Sc5AsTe5 in #12; DFT-PBEsol; energy of formation -1.28 eV per atom
Cr4CuTe8 in #216; DFT-r2SCAN; energy of formation -0.38 eV per atom
La8SiGe7 in Cm; vdW-DF-C09 (remark: doubtful: it includes the strain energy of another functional's geometry); energy of formation -0.85 eV per atom
ScPtIn2 in #63; PET-MAD-S 1.6 (machine-learned potential); energy of formation -0.76 eV per atom
MgRuAs in P-62m; rMS-RPBEl (remark: doubtful: it includes the strain energy of another functional's geometry); energy of formation -0.39 eV per atom
Zn6Cd2SeTe7 in #25; DFT (LDA) (remark: doubtful: it includes the strain energy of another functional's geometry); energy of formation -0.26 eV per atom
In2Al3P3As2 in Cm; DFT-HSE06; energy of formation -0.54 eV per atom
potassium tribromide in #166; DFT-r2SCAN; energy of formation -1.12 eV per atom
Co2Pt5Ni3 in #12; DFT-PBEsol; energy of formation -0.09 eV per atom
VIr3In2 in #123; rMS-RPBEl (remark: doubtful: it includes the strain energy of another functional's geometry); energy of formation -0.20 eV per atom
NiGe4 in #125; vdW-DF-C09 (remark: doubtful: it includes the strain energy of another functional's geometry); energy of formation -0.02 eV per atom
RbLuO2 in #194; DFT-r2SCAN; energy of formation -2.96 eV per atom
K4HfTi3S8 in #166; DFT-r2SCAN; energy of formation -1.61 eV per atom
Mg2Cd3S3Te2 in #160; SCAN+rVV10 (remark: doubtful: it includes the strain energy of another functional's geometry); energy of formation -0.88 eV per atom
Ta5Mo in #12; DFT-HSE06 (remark: doubtful: it includes the strain energy of another functional's geometry); energy of formation -0.08 eV per atom
Ca2PtAs2 in #12; r²SCAN-L (remark: doubtful: it includes the strain energy of another functional's geometry); energy of formation -1.05 eV per atom
Fe2Ni10AsP in I4/mmm; mBEEF (remark: doubtful: it includes the strain energy of another functional's geometry); energy of formation -0.22 eV per atom
InBNP in #8; DFT-HSE06 (remark: doubtful: it includes the strain energy of another functional's geometry); energy of formation 0.19 eV per atom
HfTa2MoC4 in C2/m; DFT-HSE06 (remark: doubtful: it includes the strain energy of another functional's geometry); energy of formation -0.61 eV per atom
Y2ScIrGa3Sn2 in #38; PET-MAD-S 1.6 (machine-learned potential); energy of formation -0.78 eV per atom
Ti5Si2N3 in Immm; DFT-r2SCAN; energy of formation -1.22 eV per atom
In3P2O8 in #220; DFT (LDA) (remark: doubtful: it includes the strain energy of another functional's geometry); energy of formation -2.19 eV per atom
RhTeBr in C2/m, sheet, 1 layer; r²SCAN+D3(BJ); energy of formation -0.54 eV per atom
YLu2Ni3In3 in #38; DFT-PBEsol; energy of formation -0.53 eV per atom
Nb2CN in #36; r²SCAN+SOC (remark: doubtful: it includes the strain energy of another functional's geometry); energy of formation -0.82 eV per atom
Li2HgBr4 in I-4; SCAN+rVV10; energy of formation -1.34 eV per atom
Co5IrCu2Al6 in Pm; DFT-r2SCAN (remark: doubtful); energy of formation -0.10 eV per atom
BeCu3S4 in #215; DFT (LDA) (remark: doubtful: it includes the strain energy of another functional's geometry); energy of formation -0.49 eV per atom
SrScP in #129; MS1 (remark: doubtful: it includes the strain energy of another functional's geometry); energy of formation -0.95 eV per atom
sodium rhenate(VII) in #88; MACE-MPA-0 (machine-learned potential); energy of formation -1.98 eV per atom [expt.: formation enthalpy = -249.4 kcal/mol, or -1.803 eV/atom (298 K)]
Ti2RhPtGa2 in #187; DFT-r2SCAN; energy of formation -0.84 eV per atom
D019 WIr3; PET-OMat-S (machine-learned potential); energy of formation -0.38 eV per atom